Simulation summary

We ran r2SCAN meta-GGA on Ta2Ru5As [Pbam] and found that its lattice constant a is 5.423 Å, its lattice constant b is 10.62 Å and its lattice constant c is 4.041 Å.
We ran r2SCAN meta-GGA on the ZnTi5Sb2 (101) surface [I4/mcm, #140] (11.4 Å film) and found that its mean distance to the nearest neighbour is 2.690 Å, its distance between the film's outermost nuclei is 10.22 Å and its shortest distance between two atoms is 2.533 Å.